1. a shorted capacitor of polar (Pca21) HfO2 (001) between N-ended VN(111) electrodes, 8 cation planes thick, rock-salt VN strained to fit the film, abrupt single-domain model, polarization counted from cubic fluorite: PBEsol with a finer k-mesh on r2SCAN+rVV10 geometries (remark: the same calculation in r2SCAN+rVV10 missed its lab check; an electrode reconstructed; includes any change in the interface's bonding) electron barrier change ΔΦn upon polarization switching (away from the electrode minus toward it) -1.45 eV
2. loss of F⁻ from GeHF3 on gas-phase electron attachment to leave neutral GeHF2: ωB97M-V//ωB97X-D3(BJ) (remark: not checked against measurements) thermochemical reaction threshold ΔE(0 K) 2.07 eV
3. clean silicon (001) 2×1 surface with SB steps of the rebonded type, reaction PH3(g) → PH2* + H* (dissociative adsorption) at the two atoms of the upper terrace's last dimer (bare Si and bare Si), 4.73 nm² cell: HSE06-D3(BJ)//r2SCAN+rVV10 (remark: r2SCAN+rVV10 missed its lab check on barriers; a bare dimer is flat rather than buckled in some state; the steps were kept buckled, though a level form with spins is lower in some methods) activation energy from the adsorbed state 0.87 eV, transition-state energy relative to the separated reactants -0.54 eV
4. SiO2 on Si(001) under 1.5% biaxial tension, Si atom (bonded to 4 Si at 2.36 to 2.37 Å; 8.7 Å into the Si from the interface) in a stack: HSE06 ΔSCF (remark: atoms' shifts narrowly missed their lab check; one small model of the interface; the frozen core made Si's shifts 12% too large in test molecules) Si 2p BE shift (reference: mean Si⁰ peak position inside the Si layer) -0.01 eV